{"compound": "Al(111) (clean surface)", "system": "ordered monolayer of the alkyne C6H10 (R-C≡CH → RCC* + ½ H2, R = butyl)", "method": "BEEF-vdW on rev-vdW-DF2 geometries", "remark": "not checked against measurements; a thicker slab binds a little more weakly; a small difference, which magnifies errors", "grafting energy per additional molecule between grafting densities of 3.63 and 4.15 nm⁻² (negative = favourable) [eV]": -0.6, "grafting energy per additional molecule between grafting densities of 4.15 and 4.84 nm⁻² (negative = favourable) [eV]": -0.4}